{"formula": "cubic BiHgSrRb", "sg": "F4̄3m, No. 216", "xc": "HSE06 hybrid DFT", "computed bandgap energy [eV]": 1.2}
{"formula": "NbSe2Cl2", "sg": "P-1", "xc": "r²SCAN with spin–orbit coupling", "valence-band spin-splitting energy [meV]": 0.00, "valence-band spin-splitting coefficient α [eV Å]": 0.00, "conduction-electron spin splitting [meV]": 0.00, "linear spin-splitting coefficient of the conduction band [eV Å]": 0.00}